At the r2SCAN meta-GGA level, Co$_5$Ga in Cmmm shows a formation enthalpy of -0.04 eV/atom.
According to r2SCAN meta-GGA, VNiPt2 in P4/mmm has a formation enthalpy of -0.45 eV/atom.
At the r2SCAN meta-GGA level, S$_3$ScZr in P$\bar{6}$c2 shows a formation enthalpy of -1.95 eV/atom.
At the r2SCAN meta-GGA level, LaIr3Ga2 in P6/mmm shows a formation enthalpy of -0.75 eV/atom.
At the r2SCAN+rVV10 level, K2TlInCl4 in P2/m shows a formation enthalpy of -1.66 eV/atom.
According to r2SCAN+rVV10, AsI$_6$MgTl in P312 has a formation enthalpy of -0.61 eV/atom.
At the r2SCAN meta-GGA level, Co4Ir3 in Immm shows a formation enthalpy of 0.08 eV/atom.
At the r2SCAN+rVV10 level, KHgPuS3 in Cmcm shows a formation enthalpy of -1.36 eV/atom.
At the r2SCAN meta-GGA level, pure-silica chabazite (O$_2$Si) shows a formation enthalpy of -3.00 eV/atom. In the lab, O2Si (low-temperature quartz, P3121) shows a formation enthalpy of -911.5 kJ/mol, or -3.149 eV/atom (298 K).
At the r2SCAN meta-GGA level, Ba$_2$NbO$_6$Ta in Fm$\bar{3}$m shows a formation enthalpy of -3.14 eV/atom.
At the r2SCAN+rVV10 level, Se$_6$Tl$_2$U$_2$Zr in C2/m shows a formation enthalpy of -1.28 eV/atom.
According to r2SCAN meta-GGA, Ca$_5$GaZn$_4$ in P4/mmm has a formation enthalpy of -0.28 eV/atom.